Simulation summary

Compound; Symmetry; Method; Result
HfSnGe2O8; I-4m2; PBEsol; "Voigt–Reuss–Hill shear modulus 83.38 GPa; Young's modulus E in the Hill approximation 219.6 GPa; elastic tensor component C11 350.3 GPa; elastic tensor component C12 73.43 GPa; elastic tensor component C13 137.0 GPa; elastic tensor component C33 433.3 GPa"
ordered In0.2Ga0.4Al0.4P; R3m; PET-OMat-S+D3(BJ) (machine-learned potential); "Voigt–Reuss–Hill shear modulus 43.24 GPa; Young's modulus E in the Hill approximation 109.8 GPa; elastic tensor component C11 143.6 GPa; elastic tensor component C12 49.64 GPa; elastic tensor component C13 41.25 GPa; elastic tensor component C33 161.5 GPa"
ordered LiTa0.5Nb0.5O3; R-3; SevenNet-0 (machine-learned potential); "Voigt–Reuss–Hill shear modulus 81.18 GPa; Young's modulus E in the Hill approximation 200.5 GPa; elastic tensor component C11 227.0 GPa; elastic tensor component C12 47.60 GPa; elastic tensor component C13 89.35 GPa; elastic tensor component C33 235.0 GPa"
InGaAl2P4; R3m; PET-OMAD-S (machine-learned potential); "Voigt–Reuss–Hill shear modulus 38.08 GPa; Young's modulus E in the Hill approximation 97.90 GPa; elastic tensor component C11 134.0 GPa; elastic tensor component C12 50.44 GPa; elastic tensor component C13 41.95 GPa; elastic tensor component C33 148.3 GPa"
Ta6CN2; P312; PET-MAD-S 1.6 (machine-learned potential); "Voigt–Reuss–Hill shear modulus 122.2 GPa; Young's modulus E in the Hill approximation 314.3 GPa; highest phonon frequency at q = 0 for the cell used in the calculation 645.2 cm-1; energy relative to the composition-weighted average of Ta2N and Ta2C in their P-31m forms -20.77 meV atom⁻¹; Poisson's ratio (Hill) 0.286; longitudinal sound speed in the polycrystalline material 5.137 km s⁻¹"
In5GaAs5P; Pm; MACE-MPA-0+D3(BJ) (machine-learned potential); "Voigt–Reuss–Hill shear modulus 22.60 GPa; Young's modulus E in the Hill approximation 60.31 GPa; highest phonon frequency at q = 0 for the cell used in the calculation 328.6 cm-1; energy relative to the composition-weighted average of In5GaP6 and In5GaAs6 in their Pm forms -3.223 meV atom⁻¹"
ordered GaAs0.2Sb0.8; I-4; PBEsol; "Voigt–Reuss–Hill shear modulus 32.28 GPa; Young's modulus E in the Hill approximation 80.14 GPa; elastic tensor component C11 88.38 GPa; elastic tensor component C12 31.02 GPa; elastic tensor component C13 36.09 GPa; elastic tensor component C33 81.74 GPa"
CdBiO2Cl; P2_1/m; MACE-MPA-0+D3(BJ) (machine-learned potential); "Voigt–Reuss–Hill shear modulus 20.59 GPa; Young's modulus E in the Hill approximation 54.52 GPa; Poisson's ratio (Hill) 0.324"